First-principles data

At the r2SCAN+rVV10 level, an inhibitor layer of (dimethylamino)dimethyl(octyl)silane (bound by SiMe2(nOct)(NMe2) + H* → SiC10H23* + C2H7N) on amorphous HfO2 with 6.7 OH per nm² (1.19 nm² cell, 0.8 molecules per nm²) (remark: one patch of a glass that a learned potential made; sensitive to the site; this layer may not form) shows a highest occupied level of the slab (relative to vacuum) of -5.76 eV and a lowest unoccupied level of the slab (relative to vacuum) of -1.46 eV.
At the transition-state theory on optB88-vdW//r2SCAN+rVV10 level, the reaction Al(iBu)3 → C12H26Al* + H* (by C-H scission; Al(iBu)3 = triisobutylaluminium) at a full inhibitor layer of aniline (bound by aniline → C6H6N* + ½ H2; 1.9 per nm²) on bare Ru(0001) slab (in-plane cell area 1.57 nm², pressure of the gas 10 Pa) (remark: not checked against measurements; with estimated vibrations) shows a Arrhenius activation energy of the reaction from the adsorbed state (250 °C) of 1.37 eV, a log10 of the rate constant of the reaction from the adsorbed state in s⁻¹ (250 °C) of -0.1, a log10 of the reverse rate constant in s⁻¹ (250 °C) of 4.9 and a log10 of the reaction probability per collision (250 °C) of -0.1.
According to r2SCAN+rVV10, tricarbonyl(trimethylenemethane)ruthenium adsorbed on a full inhibitor layer of 1,2-ethanedithiol (bound by ethanedithiol → C2H5S2* + ½ H2; 3.4 per nm²) on bare TiN(100) surface (1.78 nm² surface unit cell) (remark: its electronic state is in doubt; the reference layer relaxed to a lower form) has a shortest distance from the molecule's O to the surface's Ti of 2.87 Å, a height of the precursor's Ru above the undisturbed layer's top heavy atom of 1.9 Å and a net Bader charge of the adsorbed molecule of -0.06 e.
At the r2SCAN+rVV10 level, the reaction O-H* + Si(NCO)4 → O-Si(NCO)3* + HNCO at a full inhibitor layer of (dimethylamino)trimethylsilane (bound by SiMe3(NMe2) + H* → SiC3H9* + C2H7N; 2.8 per nm²), less one molecule per cell, on non-crystalline SiO2 with 4.1 surface OH groups per square nanometer (1.45 nm² surface unit cell) (remark: one patch of a glass that a learned potential made; the slab has a lower form) shows a reacting H-N distance at the transition state of 1.29 Å, a reacting Si-O distance at the transition state of 1.79 Å, a reacting O-H distance at the transition state of 1.21 Å and a reacting Si-N distance at the transition state of 1.94 Å.
At the transition-state theory on r2SCAN+rVV10 level, the reaction [C4H9S]* + Hf(NEtMe)4 → NEtMe* + [C4H9S]Hf(NEtMe)3 (Hf(NEtMe)4 = tetrakis(ethylmethylamido)hafnium) at a full inhibitor layer of butanethiol (bound by BuSH → C4H9S* + ½ H2; 6.1 per nm²) on bare W(110) slab (in-plane cell area 1.48 nm², pressure of the gas 10 Pa) (remark: not checked against measurements; an inhibitor lifts off the surface, over an unknown barrier; from a constrained structure, not a true saddle; with estimated vibrations) shows a log10 of the prefactor of the reaction from the adsorbed state in s⁻¹ (250 °C) of 9.4 and a log10 of the rate constant of the reaction from the adsorbed state in s⁻¹ (250 °C) of -80.9.